formula  case  theory  remark  E$_t$ − E$_v$ (0/-1), a-In$_2$O$_3$ [eV]
interstitial H near the a-HfO$_2$/a-In$_2$O$_3$ interface  3.4 Å into the amorphous HfO2 from interface 1, bonded to 1 O at charge +1, bonded to 2 Hf at charge -1  HISS  one site in one model; a metastable level in HSE06; not converged with the cell's size; its depth differs with its charge; the same calculation in HSE06 missed its lab check  0.94